First-principles data

La$_{2}$Se$_{3}$ (R-3c)
functional: r2SCAN+rVV10
electron effective mass: 1.40 m_e

ZnNiMnO(PO$_{4}$)$_{2}$ (Pnma)
functional: r2SCAN+U
electron effective mass: 1.00 m_e

C24H26Co (P-1)
functional: r2SCAN+rVV10
electron effective mass: 6.10 m_e

Ba$_{2}$Ta$_{6}$O$_{15}$(SeO$_{3}$)$_{2}$ (C2/m)
functional: r2SCAN
electron effective mass: 1.00 m_e

KSmSeS (R3m)
functional: r2SCAN+rVV10
electron effective mass: 0.54 m_e

C$_{6}$H$_{22}$Cl$_{4}$N$_{2}$Sn (P-1)
functional: r2SCAN+rVV10
electron effective mass: 1.00 m_e

AgCu$_{2}$ThCl$_{8}$ (P-1)
functional: r2SCAN+rVV10
electron effective mass: 15.00 m_e

NiAl2O4 (Cm)
functional: r2SCAN+U
electron effective mass: 19.00 m_e

BaMg2H6 (P4/mmm)
functional: r2SCAN
electron effective mass: 0.41 m_e

ZnCoFe$_{4}$O$_{8}$ (F-43m)
functional: r2SCAN+U
electron effective mass: 1.50 m_e

Sb2(SO4)3 (R-3)
functional: r2SCAN
electron effective mass: 2.80 m_e

Na$_{2}$ThTeO$_{6}$ (R-3)
functional: r2SCAN
electron effective mass: 0.91 m_e

Cs$_{2}$PaI$_{5}$Br (I4mm)
functional: r2SCAN+rVV10
electron effective mass: 17.00 m_e

FrBiTe$_{2}$ (R-3m)
functional: r2SCAN+rVV10
electron effective mass: 0.18 m_e

Se (Cc)
functional: r2SCAN+rVV10
electron effective mass: 0.66 m_e

Tl$_{3}$TiF$_{6}$ (Immm)
functional: r2SCAN+U
electron effective mass: 0.70 m_e